According to r2SCAN molecular dynamics, the recoil ejection of NH from the surface of β-phase Si3N4(0001) functionalized with 6.0 NH2 nm⁻² and 6.0 NH nm⁻² (kick along the outward normal to the group NH as a whole, which has 2 N-Si bonds to the surface and whose N lies 2.35 Å below the highest atom, 1.50 nm² cell at 0 K, one trajectory after a recoil of 11.26 eV) has a sphere-integrated magnetic moment on the NH fragment after 71.56 fs of 1.11 Bohr magnetons, a sphere-integrated magnetic moment on the NH fragment after 98.56 fs of 1.25 Bohr magnetons and a sphere-integrated magnetic moment on the NH fragment after 124.04 fs of 1.26 Bohr magnetons.